DFT results

We ran r2SCAN on Rh3Co [P63/mmc] (remark: doubtful: it includes the strain energy of another functional's geometry) and found that its ΔEf is 0.01 eV per atom.